Calculations on tetragonal Ge8Hf2Pd4TiZr (space group I4mm, tetragonal) with vdW-DF2 (remark: doubtful: it includes the strain energy of another functional's geometry) yield an energy of mixing from HfTiPd2Ge4 and HfZrPd2Ge4 in the P4mm structure of 3.670 meV/atom.